DFT results

amorphous indium zinc oxide (1:2 In:Zn) with one O replaced by N, O site with d(O–Zn) = 2.00, 2.09 Å and d(O–In) = 2.08, 2.09 Å in the defect-free cell, ε_F at CBM, μ = ½E(N₂) and ½E(O₂) by r2SCAN (remark: a learned potential made the glass; not checked against measurements, and a related check on crystals missed; a single hole may be bound too weakly; one site in one model; may include the glass's own relaxation; includes a lasting rearrangement of the glass) → defect formation energy, q = 0 4.61 eV
amorphous indium zinc oxide (In:Zn = 5:1 in atomic ratio) with interstitial oxygen, at a site where it rests at charge 0 as a peroxide ion, with O bonded to In at 2.24 Å, In at 2.26 Å, In at 2.48 Å, and O bonded to Zn at 1.99 Å, In at 2.16 Å, In at 2.47 Å, Fermi level at the conduction band minimum, against ½O2 by HISS (remark: a learned potential made the glass; not checked against measurements, and a related check on crystals missed; one site in one model) → defect formation energy, q = 0 0.49 eV, defect formation energy, q = -2 -1.37 eV
CH₂CHCH adsorbate on a Si/Ti-terminated (131) slab of C54-type TiSi₂ (bulk axes a < b < c) by rev-vdW-DF2 (remark: this method missed its lab check) → ΔE_form (ref. CH₄(g) and H₂(g)) 2.02 eV
CF₃CO* on N-precovered Rh(111), 4.0 N nm⁻², lateral cell area: 1.01 nm² by r²SCAN+rVV10//rev-vdW-DF2 (remark: the same calculation in rev-vdW-DF2 missed its lab check on clean surfaces; the slab's lower magnetic state isn't used) → E_form using H₂O, CH₄, HF and H₂ gases as references 3.95 eV, change in E_ads with respect to the pristine surface (positive = less strongly bound) 0.26 eV